DFT results

1. LiS [P63/mmc], +3% biaxial strain in the (0001) plane: HSE strain along the (0001) plane normal -0.291 %